crystal	space group	method	states at the Fermi level [per eV per atom]
Mg2Si10Sr11	C2/m	r2SCAN meta-GGA	0.14
Au4La2MgSn3	P-4m2	r2SCAN meta-GGA	0.34
MoMnRh6	P4/mmm	r2SCAN meta-GGA	0.66
CrTi	P6_3/mmc	r2SCAN meta-GGA	0.40